Computed values

Q: What does DFT-r2SCAN give for cubic intermetallic LaAgZn<sub>2</sub> (Fm-3m)?
A: The average La Bader charge is 1.27 e, the average Ag Bader charge is -0.58 e and the average Zn Bader charge is -0.35 e.

Q: What does r2SCAN+U give for trigonal Fr2CeCl6 (P-3m1)?
A: The average Fr Bader charge is 0.90 e, the average Ce Bader charge is 2.23 e and the average Cl Bader charge is -0.67 e.

Task: estimate the r2SCAN+rVV10 result for C20H24CoN14O4 (P-1).
Answer: average Co Bader charge 1.41 e, average C Bader charge 0.34 e, average O Bader charge -1.25 e, average N Bader charge -0.69 e and average H Bader charge 0.27 e

Q: What does r2SCAN+rVV10 give for triclinic C<sub>8</sub>H<sub>8</sub>INO<sub>4</sub>S (P-1)?
A: The average C Bader charge is 0.20 e, the average H Bader charge is 0.22 e, the average O Bader charge is -1.32 e, the average N Bader charge is -1.45 e, the average S Bader charge is 3.22 e and the average I Bader charge is 0.16 e.

Task: estimate the r2SCAN+U+rVV10 result for monoclinic lithium vanadium chloride LiV<sub>5</sub>Cl<sub>12</sub> (C2/m).
Answer: average Li Bader charge 0.91 e, average V Bader charge 1.51 e and average Cl Bader charge -0.71 e

Q: What does r2SCAN+U+rVV10 give for trigonal potassium manganese iron chloride KMnFeCl<sub>6</sub> (P312)?
A: The average K Bader charge is 0.88 e, the average Mn Bader charge is 1.47 e, the average Fe Bader charge is 1.70 e and the average Cl Bader charge is -0.67 e.

Task: estimate the DFT-r2SCAN result for tetragonal intermetallic ZrTa<sub>4</sub>Mo<sub>5</sub> (P4/mmm).
Answer: average Zr Bader charge 1.05 e, average Ta Bader charge 0.55 e and average Mo Bader charge -0.65 e

Q: What does DFT-r2SCAN give for monoclinic intermetallic Ta<sub>2</sub>Ru<sub>3</sub>Pt<sub>2</sub> (C2/m)?
A: The average Ta Bader charge is 1.49 e, the average Ru Bader charge is -0.36 e and the average Pt Bader charge is -0.96 e.